1. C54 TiSi2(001) under a thin melt-quenched Ru layer, layer of 30 atoms per nm², mean of 2 samples, 157 Å² surface cell, with a the shortest axis and c the longest: r2SCAN meta-GGA (remark: a learned potential made the layer; the bare face reconstructs in this cell) mean Si-Ru nearest-neighbour distance for bonds between added atoms and the substrate 2.52 Å, mean Ti-Ru nearest-neighbour distance for bonds between added atoms and the substrate 2.64 Å